HSE06 on r2SCAN geometries gives a Zn atom (bonded to 5 O; 2.66 Å from the defect) at interstitial H (charge +1; as a hydroxyl; nearest metals Ga at 2.5 Å, Zn at 2.5 Å, Zn at 2.7 Å, Ga at 2.8 Å and Ga at 3.0 Å) in glassy InGaZnO4 (remark: such values missed their lab check; a learned potential made the glass; includes a lasting rearrangement of the glass) a C_Q (e²qQ/h) of ⁶⁷Zn of 16.0 MHz.